Calculated properties

formula & system & method & remark & result \\
\hline
rock salt ZnO with Li on 8.33% of the cation sites and Al on 8.33% of the cation sites & stress-free, one quasi-random Zn40Li4Al4O48 cell & HSE06 on r²SCAN+rVV10 geometries & the same calculation in r2SCAN+rVV10 missed its lab check & E − E$_{wz}$ 179.0 meV per formula unit \\
a-Si:H with C_H = 10 at.% (simulation cell: H$_{12}$Si$_{108}$) & reaction Si-Si + HBr → Si-Br + H-Si of one molecule with one Si-Si bond, arithmetic mean across 3 typical bonds & r²SCAN on r²SCAN+rVV10 geometries & the same calculation in r2SCAN+rVV10 missed its lab check on reaction energies; a learned potential made the glass; some cells of the glass have a lower form; many such bonds gave no path; at some sites the attacked bond doesn't fully break & ΔE$_{rxn}$ (vs. free molecule + empty glass, negative = favourable) 1.98 eV \\
2H-WSe2 (P63/mmc) with Cl on 6.25% of the Se sites (2.0×10²¹ cm⁻³) & bulk layered crystal, periodic array of neutral dopants, at the undoped r2SCAN+rVV10 lattice, no spin-orbit coupling & TASK on r²SCAN+rVV10 geometries & not checked against measurements & VBM energy of the doped crystal relative to the pristine VBM, after alignment at the host cores -0.075 eV; VBM spectral weight 96 %; proportion of the VBM wavefunction residing on Cl 0.5 %; VBM exchange splitting ΔE$_{ex}$ (minority − majority) 0.047 eV; shift of the conduction band minimum on doping, referenced to the host atomic cores -0.112 eV; band-unfolding weight of the CBM state 75 % \\
amorphous InGaZnO$_4$ with a low mass density of 5.53 g cm⁻³ & In atom (bonded to 5 O and 1 H; to 6 O without the defect; 1.89 Å from the defect) at an O vacancy holding one H (charge -1; as H on metal; the missing O was bonded to 3 In and 1 Zn; nearest metals Zn at 2.1 Å, In at 2.3 Å, In at 2.5 Å, In at 2.5 Å and In at 2.8 Å) & DFT (r2SCAN) & not checked against measurements; a learned potential made the glass; it may ionize in a larger cell; metals trap two of the electrons, and in HSE06 such forms are almost never as stable as charge +1; without the cell's charged background, about 0.2 eV higher per unit of positive charge; with the core hole its sign may differ & initial-state In 1s core-level shift (CLS) from the mean In binding energy in the defect-free film 0.08 eV; In 1s binding energy shift in the initial-state approximation, relative to the same atom without the defect -0.05 eV \\
aqueous conversion of [Cu(NO3)3(H2O)2]⁻ (square pyramidal, doublet, ligand bound by 3 O) to [Cu(NO3)3(H2O)]⁻ (octahedral, doublet, ligand bound by 5 O) & balanced by liquid water; ligand, in any protonation state: nitrate & LC-ωPBE-D3(BJ)/SMD//B3LYP-D4 with no outer waters & not checked against measurements & ΔG° at 25 °C -3.3 kJ/mol \\
aqueous conversion of [B(C2H4NO2)(C2H5NO2)(OH)2] (tetrahedral, singlet, ligand bound by 1 amine N and 1 carboxyl O, protonated at amine N) to [B(C2H4NO2)2(OH)] (tetrahedral, singlet, ligand bound by 2 amine N and 1 carboxyl O) & balanced by liquid water; ligand, in any protonation state: glycinate & PBE0-D3(BJ)/SMD//B3LYP-D4 with no outer waters & not checked against measurements & ΔG° at 25 °C -4.6 kJ/mol \\
HF-induced Si-Si cleavage of the SiGe model cluster Si(OH)$_3$-Si(GeH$_3$)$_3$ in water & 3 additional explicit water molecules, 1 M etchant, associative mechanism & ωB97M-V/SMD//B3LYP-D4 & this method missed its lab check & product-complex free energy at 25 °C, referenced to the free reactants -101.9 kJ/mol \\
α-cristobalite SiO2(101) with 4.9 single silanols per nm² & band of the O-H stretch of weakly hydrogen-bonded OH bonded to Si (one mode per cell) at the reacting site after the step O-Mo(NMe2)3* → O-MoH(NMe2)2* + MeN=CH2 (earlier: Mo(NMe2)4 binds at O-H and loses NMe2 as HNMe2), 1.6 nm² cell & rev-vdW-DF2 & the product may have lower forms & average length of the bonds undergoing the stretching vibration 0.999 angstrom \\
polar orthorhombic (Pca2_1) ZrO$_2$, Sr on 3.12% of cation sites, compensating O vacancies on 1.56% of O sites, uncompensated O vacancies on 3.12% of O sites & zero external stress, random alloy modelled by one Zr$_{31}$SrO$_{61}$ SQS & DFT (PBEsol) & not checked against measurements & a-axis lattice parameter 5.263 angstrom; b-axis lattice parameter 5.053 angstrom; unit-cell dimension along the c axis 5.080 angstrom \\
reaction RuCp2* → Ru(cyclo[CCHCHCHCH])(Cp)* + H* on Al-terminated RuAl(100) precovered with 3.1 CH3CH(CH2)CH3 per nm² & slab area 1.61 × 10⁻¹⁴ cm² per cell & RPBE//rev-vdW-DF2 & the saddle has no imaginary mode on a rigid slab; the reactant is unbound in this method, so this means little & reaction barrier measured from the adsorbed reactant 1.95 eV \\
GaN & $\mathrm{F_{N}}$–$\mathrm{P_{N}}$ pair, charge +1, spin 1/2, about C1 symmetry, nucleus: Ga with 4 N at 1.94 to 1.95 Å, 3.14 Å from the atom with the most spin & PBEsol on HSE06 geometries & this charge is never the stable one; the isotropic part lacks core polarization & ⁶⁹Ga isotropic hyperfine coupling 58.1 MHz; dipolar hyperfine coupling T(⁶⁹Ga) (A∥ = A$_{iso}$ + 2T) 3.19 MHz \\
non-crystalline In-Zn oxide of metal composition In:Zn = 2:1 & O atom (neighbours In at 2.08 Å (which has 5 O), In at 2.15 Å (6 O), In at 2.19 Å (6 O), In at 2.23 Å (6 O)), pristine structure from quench run 4, 1 eV line broadening, absolute energy scale set by the measured peak of ZnO & LAK with a full core hole on r²SCAN geometries & not checked against measurements; a learned potential made the glass & σ$_{peak}$ (O K-edge absorption, 1st of 2 peaks) 1.08 Mb; oxygen K-edge photoabsorption cross section at peak 2 of 2 0.71 Mb \\